Within r2SCAN meta-GGA, IrO2 in P42/mnm (rutile-type structure, in shear on (001) along [010], other stresses relaxed) (remark: run without spin, though a magnetic state lies lower at the highest stress) is found to have an interatomic distance of the most elongated Ir-O neighbor pair at 0% applied shear strain of 1.994 Å, an interatomic distance of the most elongated Ir-O neighbor pair at 1.4% applied shear strain of 1.997 Å, an interatomic distance of the most elongated Ir-O neighbor pair at 3.5% applied shear strain of 2.002 Å, an interatomic distance of the most elongated Ir-O neighbor pair at 7% applied shear strain of 2.012 Å, an interatomic distance of the most elongated Ir-O neighbor pair at 10.5% applied shear strain of 2.021 Å and an interatomic distance of the most elongated Ir-O neighbor pair at 14% applied shear strain of 2.032 Å.